Calculated properties

AsP, 2D form; DFT (PBEsol); VBM depth below vacuum: 5.66 eV
Mg4AlSn(101) surface (P4/mmm, #123), film 11.6 angstroms in thickness; DFT (r2SCAN) (remark: doubtful); electronic density of states near the Fermi level (within about 0.2 eV): 0.442 states/eV per atom
CaGa4(010) surface (C2/m, #12), film 6.1 angstroms in thickness; hybrid DFT (HSE06) (remark: doubtful: it includes the strain energy of another functional's geometry); surface formation energy: 0.89 J/m2
Zn4SSe3 (I-42m, #121); DFT (r2SCAN); calculated largest eigenvalue gap in the neighborhood of the Fermi level: 2.045 eV; calculated HOMO-LUMO energy gap ΔEHL: 2.045 eV
Rb2PuCl6 (P-3m1, #164); hybrid DFT (HSE06); calculated energy gap: 2.85 eV
CuFeCoGe2 (Pmma, #51), lithium substitutional on copper (LiCu), doped with 25% lithium; vdW-DF3-opt1; electronic density of states near the Fermi level (within about 0.4 eV): 0.639 states/eV per atom
SrScSb (P4/nmm, #129); DFT (r2SCAN); formation energy: -0.93 eV/atom
Ge5S2Se2Te (R3m, #160); PBEsol0+SOC; calculated largest eigenvalue gap in the neighborhood of the Fermi level: 0.830 eV; calculated HOMO-LUMO energy gap ΔEHL: 0.830 eV
Al7As6Sb (R3m); hybrid DFT (HSE06); calculated largest eigenvalue gap in the neighborhood of the Fermi level: 1.103 eV; calculated HOMO-LUMO energy gap ΔEHL: 1.103 eV
Ga3B5N4As4 (Cm, #8), neutral gallium antisite on the arsenic site (GaAs) (site 4 of 4), 32-atom cell, μi = μi(pure element); hybrid DFT (HSE06) (remark: doubtful: it includes the strain energy of another functional's geometry); defect formation energy: -0.35 eV
TaTi3P4 (C2); PET-OMat-S (machine-learned potential); incompressibility: 143 GPa
CdBiSb(11-20) surface (P3m1, #156), film 8.5 angstroms in thickness; hybrid DFT (HSE06) (remark: doubtful: it includes the strain energy of another functional's geometry); surface formation energy: 0.21 J/m2